The neutral point defect Y_La in tetragonal La2OY2 (space group P4/mmm, no. 123) (30-atom cell, from the pure elements) was studied in r2SCAN+rVV10, where its E_f equals 0.2 eV.

Within r2SCAN+SOC, the neutral point defect Sc_Hf in tetragonal Cu2HfSc3 (space group P4/mmm, no. 123) (24-atom cell, from the pure elements) (remark: doubtful: it includes the strain energy of another functional's geometry) is found to have an E_f of 0.1 eV.

Within HSE06, a (110)-oriented surface of tetragonal PtRu (space group P4/nmm, no. 129) (5.7 Å film) is found to have a vacuum work function of 5.2 eV.

A (010)-oriented surface of orthorhombic AlNbRu3Ti (space group Amm2, no. 38) (8.6 Å film) was studied in PBEsol, where its electronic density of states near the Fermi level (within about 0.2 eV) equals 0.721 states/eV per atom.

The point defect Mg_Al in orthorhombic AlGeO5Y (space group Pbam, no. 55) (1 in 4) was studied in HSE06, where its calculated largest gap near EF equals 3.861 eV, its calculated ε(lowest unoccupied) − ε(highest occupied) equals 1.916 eV, its total magnetization of the cell equals 1 μB and its maximum spin magnetic moment on a single atom equals 0.446 μB.

The point defect Au_Ag (site 2 of 3) in tetragonal Ag3Ca4Mg (space group P4/mmm, no. 123) (1 in 12) was studied in r2SCAN+D3(BJ), where its electronic density of states near the Fermi level (within about 0.4 eV) equals 0.691 states/eV per atom.

SrMnTeO6 (space group P312) was studied in PBEsol, where its calculated largest gap near EF equals 1.132 eV and its calculated ε(lowest unoccupied) − ε(highest occupied) equals 1.132 eV.

Within PBEsol, the neutral point defect Mn_Co (next to 2 Co and 10 Mn) in orthorhombic Co3Mn5 (space group Cmmm, no. 65) (32-atom cell) (remark: doubtful) is found to have a mean outward relaxation of the nearest neighbours around the defect of 0.006 Å and a maximum displacement of a host atom from its unrelaxed position of 0.033 Å.

SrV2O6 (space group C2/m) was studied in HISS+SOC, where its average electron effective mass equals 1.89 m₀.

Within SevenNet-0 (machine-learned potential), orthorhombic Al4As4GaP (space group Imm2, no. 44) is found to have a ΔEf of -0.5 eV atom⁻¹.

Within HSE06, a (100)-oriented surface of tetragonal CuHfNi2 (space group I4/mmm, no. 139) (7.5 Å film) (remark: doubtful: it includes the strain energy of another functional's geometry) is found to have a surface energy γ of 2.2 J m⁻².

Within r2SCAN, a (100)-oriented surface of tetragonal Au2CaGaGe (space group P4/nmm, no. 129) (8.6 Å film) (remark: doubtful) is found to have an electronic density of states near the Fermi level (within about 0.2 eV) of 0.462 states/eV per atom.

Ag2Al2S3O (space group C2) was studied in HSE06 (remark: doubtful: the cell and its end members may not have kept one structure), where its energy of mixing ΔE_mix (reference states: AgAlS2 and AgAlO2, both in space group I-42d) equals 17.20 meV atom⁻¹.

Within LDA, the neutral point defect Mg_Zr in hexagonal Mg2Pd3Zr3 (space group P6_3/mcm, no. 193) (32-atom cell, from the pure elements) (remark: doubtful: it includes the strain energy of another functional's geometry) is found to have an E_f of 0.1 eV.

The neutral point defect Al_Ga in trigonal AlGaInN3 (space group P3m1, no. 156) (24-atom cell, from the pure elements) was studied in TPSS (remark: doubtful: it includes the strain energy of another functional's geometry), where its E_f equals -1.9 eV.

cubic NSc6Sn2 (space group Fm-3m, no. 225) was studied in PBEsol, where its cell volume per atom equals 19 Å3/atom.

Within r2SCAN, the neutral point defect Te_Ag in monoclinic AgCuSnTe3 (space group P2_1/m, no. 11) (24-atom cell) (remark: doubtful: the cells may differ in a second way, such as a distortion that only some of them made, so their differences needn't come from the stated change) is found to have an electronic density of states near the Fermi level (within about 0.4 eV) of 0.408 states/eV per atom.

Within BEEF-vdW, the point defect Ag_Zn in trigonal CaInZn (space group P31m, no. 157) (1 in 9) (remark: doubtful: it includes the strain energy of another functional's geometry) is found to have an energy of substitution of 0.0 eV.

A (11-20)-oriented surface of rhombohedral potassium lanthanum sulfide (space group R-3m, no. 166) (4.2 Å film) was studied in LDA, where its ionization potential equals 4.9 eV.

Within r2SCAN+D3(BJ), the (100) surface of Cs4RhO4 (space group I4/m) (4.3 Å film) (remark: not the ground state) is found to have a surface energy γ of 0.4 J m⁻².

monoclinic HfNb2S8Ta (space group C2/m, no. 12) was studied in rVV10, where its electronic density of states near the Fermi level (within about 0.4 eV) equals 0.393 states/eV per atom.

A (001)-oriented surface of monoclinic MgO4Ru (space group P2_1/c, no. 14) (5.0 Å film) was studied in WC (remark: doubtful: it includes the strain energy of another functional's geometry), where its surface energy γ equals 1.1 J m⁻².

hexagonal Al3AuLa3Si2 (space group P-62m, no. 189) was studied in HSE06, where its calculated bandgap equals 0.0 eV.

orthorhombic BaGe4Ni2SrZn2 (space group C222, no. 21) was studied in r2SCAN, where its ΔEf equals -0.4 eV atom⁻¹.